First-principles data

B1 AlN, $\mathrm{Cl_{N}}$ center, 12.5% Cl by DFT (PBEsol) (remark: doubtful) => total spin magnetic moment of the cell 0.336 μB, largest local magnetic moment (spin contribution) 0.044 μB
FeMnSi$_{4}$ [P4/mmm], $\mathrm{Pb_{Si}}$ center (next to 4 Mn and 1 Si), 1 in 36 by WC (remark: doubtful) => total spin magnetic moment of the cell 5.549 μB
ordered Cs$_{0.5}$K$_{0.5}$CdSb [P$\bar{3}$m1], neutral $\mathrm{V_{Sb}}$ center, 24-atom cell by DFT (r2SCAN) (remark: doubtful) => total spin magnetic moment of the cell 0.455 μB, largest local magnetic moment (spin contribution) 0.034 μB
MnN$_{4}$PZn$_{2}$ [Fmm2], $\mathrm{In_{Zn}}$ center, 1 in 8 by r²SCANh (remark: doubtful) => total spin magnetic moment of the cell 0.000 μB, largest local magnetic moment (spin contribution) 4.005 μB
Heusler Co$_{2}$MnSi by hybrid DFT (HSE06) => total spin magnetic moment of the cell 40.45 μB, largest local magnetic moment (spin contribution) 3.460 μB [experimental value: ordered moment 3.6 μB (L21, for Mn)]
SrNi2TeO6 [R3], neutral Te vacancy, 40-atom cell by DFT (PBEsol) (remark: doubtful: a label or description may not fit the structure that was computed) => total spin magnetic moment of the cell 2 μB, largest local magnetic moment (spin contribution) 1.326 μB
Al$_{6}$Co$_{2}$Ni$_{3}$Rh [P4mm], $\mathrm{Pd_{Rh}}$ center, 1 in 4 by DFT (PBEsol) (remark: doubtful) => total spin magnetic moment of the cell 0.000 μB
F$_{5}$Hg$_{2}$Rb [Immm], neutral $\mathrm{V_{Rb}}$ center, 32-atom cell by DFT (PBEsol) => total spin magnetic moment of the cell 1 μB, largest local magnetic moment (spin contribution) 0.104 μB